First-principles data

We ran PBEsol on ordered BaO₄I₁.₅Br₀.₅ [C2] (remark: doubtful: the cell and its end members may not have kept one structure) and found that its enthalpy of mixing ΔH_mix from the Ccce end members BaO₄Br₂ and BaO₄I₂ is 1.009 meV atom⁻¹.

When Ba2O8IBr3 [C2] is calculated with SevenNet-l3i5 (machine-learned potential) (remark: doubtful: the cell and its end members may not have kept one structure), the enthalpy of mixing ΔH_mix from the Ccce end members BaO₄Br₂ and BaO₄I₂ is -6.488 meV atom⁻¹.